ZrSnSe4, neutral point defect Vac_Se (site 1 of 3) in a sheet, 36-atom supercell, elemental reference states
functional: DFT-LDA
remark: doubtful: it includes the strain energy of another functional's geometry
defect formation enthalpy ΔH_f: 2.42 eV

Mg3Ru2Ga3 (space group P-62m), neutral Ru vacancy, 24-atom cell, from the pure elements
functional: DFT (PBEsol)
defect formation enthalpy ΔH_f: 0.83 eV

TiZrCN (space group R3m, rhombohedral), neutral point defect Ti_Zr, 28-atom supercell, elemental reference states
functional: r2SCAN meta-GGA
defect formation enthalpy ΔH_f: 0.16 eV

ordered GeSb2S0.5Te3.5 (space group Cm, monoclinic), neutral point defect S_Ge (6-fold site), 42-atom supercell, elemental reference states
functional: r2SCAN+rVV10
remark: doubtful: it includes the strain energy of another functional's geometry
defect formation enthalpy ΔH_f: 1.00 eV

Pt2NiCu9 (space group Cmmm, orthorhombic), neutral point defect Ni_Cu (site 2 of 4), 24-atom supercell, elemental reference states
functional: DFT (PBEsol)
defect formation enthalpy ΔH_f: 0.25 eV

Mo3ReS6Se2 (space group Pmm2, orthorhombic), neutral point defect Vac_Mo (next to 2 S and 4 Se), 24-atom supercell, elemental reference states
functional: DFT-LDA
remark: doubtful: it includes the strain energy of another functional's geometry
defect formation enthalpy ΔH_f: 5.69 eV

alpha-potassium lutetium tungstate, neutral point defect K_i, 24-atom supercell, elemental reference states
functional: r2SCAN meta-GGA
defect formation enthalpy ΔH_f: 2.43 eV

Y5InAl2 (space group Fmmm, orthorhombic), neutral point defect Vac_Y (9-fold site), 32-atom supercell, elemental reference states
functional: DFT-LDA
remark: doubtful: it includes the strain energy of another functional's geometry
defect formation enthalpy ΔH_f: 2.60 eV

Ba2SrPbSe4 (space group P2/m, monoclinic), neutral point defect Sr_Ba (site 1 of 2), 32-atom supercell, elemental reference states
functional: HSE06 hybrid DFT
remark: doubtful: it includes the strain energy of another functional's geometry
defect formation enthalpy ΔH_f: 0.10 eV

Al4NP2As (space group Cm, monoclinic), neutral point defect N_As, 32-atom supercell, elemental reference states
functional: DFT-LDA
remark: doubtful: it includes the strain energy of another functional's geometry
defect formation enthalpy ΔH_f: -0.75 eV

ThOHCl (space group R-3m, rhombohedral), neutral point defect Vac_Cl, 32-atom supercell, elemental reference states
functional: r2SCAN+D4
defect formation enthalpy ΔH_f: 4.58 eV

HfPt6Ag (space group P4/mmm, tetragonal), neutral point defect Vac_Hf, 32-atom supercell, elemental reference states
functional: r2SCAN+SOC
remark: doubtful: it includes the strain energy of another functional's geometry
defect formation enthalpy ΔH_f: 5.74 eV

WSSe (space group Pnnm, orthorhombic), neutral point defect Vac_S, 24-atom supercell, elemental reference states
functional: r2SCAN+rVV10
remark: doubtful: it includes the strain energy of another functional's geometry
defect formation enthalpy ΔH_f: 3.69 eV

CsScS2 (space group R-3m, rhombohedral), neutral point defect Vac_S, 28-atom supercell, elemental reference states
functional: DFT (PBEsol)
defect formation enthalpy ΔH_f: 4.09 eV

Mg4YCu2 (space group R-3m, rhombohedral), neutral point defect Y_Mg (4-fold site), 28-atom supercell, elemental reference states
functional: r2SCAN meta-GGA
defect formation enthalpy ΔH_f: 0.60 eV

BaSr2Ti3O9 (space group P-3m1, trigonal), neutral point defect Vac_O (site 1 of 2), 30-atom supercell, elemental reference states
functional: DFT (PBEsol)
defect formation enthalpy ΔH_f: 5.33 eV

HfPtGe (space group Pnma, orthorhombic), neutral point defect Ge_i, 24-atom supercell, elemental reference states
functional: HSE06 hybrid DFT
remark: doubtful: it includes the strain energy of another functional's geometry
defect formation enthalpy ΔH_f: 5.96 eV

Sc2GeSb2Te7 (space group P-3m1, trigonal), neutral point defect Ge_Sb, 36-atom supercell, elemental reference states
functional: HSE06 hybrid DFT
remark: doubtful: it includes the strain energy of another functional's geometry
defect formation enthalpy ΔH_f: 0.47 eV

Ba3YHf2O9 (space group P-3m1), neutral Ba vacancy (site 2 of 2), 30-atom cell, from the pure elements
functional: DFT (PBEsol)
defect formation enthalpy ΔH_f: 9.08 eV

Ti3PtO (space group I4/mcm), neutral O vacancy, 40-atom cell, from the pure elements
functional: BLYP
remark: doubtful: it includes the strain energy of another functional's geometry
defect formation enthalpy ΔH_f: 5.53 eV

Hf5Sn3 (space group P6_3/mcm, hexagonal), neutral point defect B_i, hafnium-rich, 32 atoms/cell
functional: r2SCAN+rVV10
defect formation enthalpy ΔH_f: -2.29 eV

YScN2 (space group Pmm2, orthorhombic), neutral point defect Sc_Y (site 3 of 4), 32-atom supercell, elemental reference states
functional: DFT (PBEsol)
defect formation enthalpy ΔH_f: -0.37 eV

TiFeSi (space group Pnma, orthorhombic), neutral point defect Fe_Si, 24-atom supercell, elemental reference states
functional: r2SCAN+rVV10
defect formation enthalpy ΔH_f: 3.49 eV

ordered In0.375Ga0.5Al0.125Sb (space group Pm, monoclinic), neutral point defect In_i, 32-atom supercell, elemental reference states
functional: PET-OMat-S (machine-learned potential)
defect formation enthalpy ΔH_f: 1.77 eV

Ca4ZnSn2 (space group R-3m, rhombohedral), neutral point defect Vac_Ca (5-fold site), 28-atom supercell, elemental reference states
functional: HSE06 hybrid DFT
remark: doubtful: it includes the strain energy of another functional's geometry
defect formation enthalpy ΔH_f: 1.50 eV

MgPd4As2 (space group P1, triclinic), neutral point defect Pd_i, 28-atom supercell, elemental reference states
functional: DFT (PBEsol)
defect formation enthalpy ΔH_f: 0.06 eV

Ir3InAl2 (space group P4/mmm, tetragonal), neutral point defect Ir_Al, 24-atom supercell, elemental reference states
functional: r2SCAN+SOC
defect formation enthalpy ΔH_f: 3.57 eV

Hf2Ge (space group P-62m, hexagonal), neutral point defect Vac_Hf (11-fold site), germanium-rich, 27 atoms/cell
functional: DFT (PBEsol)
defect formation enthalpy ΔH_f: 2.72 eV

Au5Ag4 (space group I4/mmm, tetragonal), neutral point defect Ag_i, gold-rich, 27 atoms/cell
functional: TM
remark: doubtful: it includes the strain energy of another functional's geometry
defect formation enthalpy ΔH_f: 4.94 eV

Ca2RhPt3Si4 (space group P-4m2, tetragonal), neutral point defect Vac_Pt (4-fold site), 40-atom supercell, elemental reference states
functional: r2SCAN meta-GGA
defect formation enthalpy ΔH_f: 2.98 eV

Hf3ZrS7Te (space group Pm), neutral H interstitial, 24-atom cell, from the pure elements
functional: r2SCAN meta-GGA
remark: doubtful: it includes the strain energy of another functional's geometry
defect formation enthalpy ΔH_f: 0.96 eV

Ta4CuGa (space group P4/mcc, tetragonal), neutral point defect O_i, 24-atom supercell, elemental reference states
functional: DFT (PBEsol)
defect formation enthalpy ΔH_f: -2.86 eV